First-principles data

When IAtCl2 (space group P-1) is calculated with r2SCAN+D3(BJ), the formation energy per atom is -0.39 eV atom⁻¹.
We ran r²SCAN on MgCr2Pd9 (space group I4/mmm) (remark: not the ground state) and found that its formation energy per atom is -0.25 eV atom⁻¹.